Simulation summary

compound & case & method & remark & Cl 2p3/2 BE (vs. E_vac of the adsorbate-free surface, one-point calibration to experiment) [eV] \\
\hline
Si(100)-(2×1) with two H atoms per dimer, one at each end & Cl atom (in Cl2P; bonded to P; one of 2 alike) of reacted PCl3 (split into Cl2P (on Si) and Cl (on Si)), at a coverage of 0.85/nm² & HSE06 ΔSCF on r2SCAN+rVV10 geometries & its lab check passed, but had no case like this; other products may be lower & 204.14 \\
hydroxylated monoclinic ZrO₂(1̄11) surface (4.5 bridging OH/nm²) & Cl atom (bonded to Mo, and to Zr of the surface; accepting an H bond from O) of intact adsorbed MoO2Cl2, at a coverage of 0.75/nm² & PBEsol ΔSCF on r2SCAN+rVV10 geometries & its lab check passed, but had no case like this; a bond of the surface opens & 203.10 \\